Simulation summary

vdW-DF2 gives Ti2AlGaO6 (space group R3) (remark: doubtful: it includes the strain energy of another functional's geometry) a formation energy from the elements of -2.89 eV/atom.
PBE+SOC gives ScTaC2 (space group #166) a density of electronic states g(E) within roughly 0.4 eV on either side of the Fermi level of 0.155 states/eV per atom.
PBE+D3(BJ) predicts that a neutral vacant sulfur site (Va(S)) (site 2 of 5) in W2V2S5Te3 (space group #8) (24-atom supercell, referenced to the pure elements) has a formation enthalpy of 3.64 eV.
r2SCAN meta-GGA predicts that a (100)-oriented YSc2InN4 surface (space group #139) (4.6 Å thick layer) has an average nearest-neighbor distance of 2.193 Å, a slab thickness d between the centres of the outermost atoms of 2.763 Å and a minimum atomic pair distance r_min of 2.094 Å.
RPBE predicts that a neutral silicon-on-tin antisite (SiSn) in Si3Ge2Sn (space group #156) (24-atom supercell, referenced to the pure elements) (remark: doubtful: it includes the strain energy of another functional's geometry) has a formation enthalpy of -0.75 eV.
DFT-LDA predicts that a neutral gallium-on-arsenic antisite (GaAs) in Ga2NAs (space group #115) (32-atom supercell) has a largest local spin magnetic moment μ_spin of 0.000 μB.
HSE06@PBE predicts that the (110) surface of zinc-blende SnC (space group F-43m) (7.1 Å film, hydrogen-capped) has a calculated direct gap E_g,dir of 2.976 eV.
DFT (PBEsol) predicts that Na2Sb2TeSe3 (space group #6) (remark: doubtful) has a hole effective mass (harmonic mean over directions) of 0.630 mₑ.
DFT (PBE) gives yttrium nickel borocarbide (space group #139) an atomic volume of 10.9 Å^3/atom.
r2SCAN meta-GGA predicts that VNbAs2Cl2 (space group P2/m) has a density of electronic states g(E) within roughly 0.4 eV on either side of the Fermi level of 0.337 states/eV per atom and a largest local spin magnetic moment μ_spin of 1.875 μB.
PBE+D3(BJ) gives a (001)-oriented ordered Sn0.5Ge0.5 surface (space group #51) (hydrogen-terminated film, 18.8 Å thick) (remark: doubtful) a density of electronic states g(E) within roughly 0.2 eV on either side of the Fermi level of 0.054 states/eV per atom.
PBE+D3(BJ) predicts that a slab cut parallel to the (001) plane of gold dioxide (thickness ≈ 7 Å, Ag substituted for the outermost Au) has a work function Φ of 6.54 eV.
DFT-LDA gives a (11-20)-oriented ordered Hf0.5Zr0.5N surface (space group #187) (9.4 Å thick layer) (remark: doubtful: it includes the strain energy of another functional's geometry) an E_surf of 3.17 J/m².
PBE+D3(BJ) predicts that Lu substituting for Hf (next to 6 S) in Hf2S3Se (space group P3m1) (1 in 8) has an energy of substitution of 0.31 eV.
SevenNet-0+D3(BJ) (machine-learned potential) gives an indium-for-cadmium substitution (InCd) in cadmium chloride (space group #12) (site fraction 1/12) an energy of substitution of -0.16 eV.
MACE-MPA-0 (machine-learned potential) predicts that Al2ScGaN4 (space group #8) has a G_H of 119.2 GPa, a modulus of elasticity (Hill average) of 302.5 GPa, a largest normal-mode wavenumber at the simulation cell's Brillouin-zone center of 655.4 cm^-1, a Hill-averaged Poisson ratio of 0.269, a polycrystalline longitudinal sound velocity of 8.815 km/s and a v_t (polycrystal) of 4.955 km/s.